Calculations on C2H2 adsorbed on hydroxylated α-Al2O3(0001), with 15.3 bridging OH per nm² (coverage 0.73 per nm², intact) with HSE06-D3//r2SCAN+rVV10 (remark: not checked against measurements) yield an E_ads (negative for stable adsorption) of -0.38 eV.
With DD-RSH-CAM, we obtain for substitutional tin on the scandium site in cubic Sc2O3 (Wyckoff 8a site, 6-fold coordinated by O, mean neighbour distance 2.12 Å) a closest tin–oxygen distance, charge state +1 of 2.06 Å, a displacement of Sn from the lattice site in charge state +1 of 0.00 Å, a closest tin–oxygen distance, charge state -1 of 2.29 Å and a displacement of Sn from the lattice site in charge state -1 of 0.23 Å.
With DFT-HSE06, we obtain for substitutional osmium on the magnesium site in rocksalt MgO (ground-state structure at each charge state q) (remark: the supercell may bias an open shell's anisotropy; not checked against measurements) a lowest principal value of the force dipole tensor at defect charge q = +1, Fermi level at the top of the valence band (positive when it dilates the crystal) of 1.9 eV, an intermediate principal value of the elastic dipole tensor (positive = expansive) for charge state +1, Fermi level at the VBM of 1.9 eV and a maximum eigenvalue of the elastic dipole tensor Pij for q = +1 and EF = E_VBM (positive = expansive) of 3.3 eV.
With DD-r2SCAN, we obtain for substitutional arsenic on the nitrogen site in β-Si3N4 (at the N site with 3 Si neighbors (average distance 1.73 Å), spin moment 1 μB in the +1 charge state and 0 μB in the 0 charge state, with the 0 charge state in a metastable structure) (remark: one charge is never the lowest (negative U)) a ΔQ (+1/0) of 1.04 amu^½ Å and a largest shift in atomic position between the relaxed +1 and 0 charge states of 0.14 Å.